Within optB88-vdW, a B atom occupying a Ge lattice site ($\mathrm{B_{Ge}}$) (site 1 of 6) in SnGe$_{11}$ (P$\bar{4}$m2) (1-in-44 replacement) is found to have a computed gap between filled and empty levels of 0.000 eV.

Within HSE06, the (110) surface of MgTaPt2 (P4/mmm) (8.1 Å film) is found to have a work function of 4.53 eV.

A Sn atom occupying a Ga lattice site ($\mathrm{Sn_{Ga}}$) in MnGaGe (P4/nmm) (1-in-8 replacement) was studied in PBEsol, where its substitution energy equals 0.82 eV.

A neutral Sn-on-Si antisite (site 3 of 4) in SnSi7Ge8 (Amm2) (48-atom cell, from the pure elements) was studied in PET-OMat-S (machine-learned potential), where its formation energy equals 0.12 eV.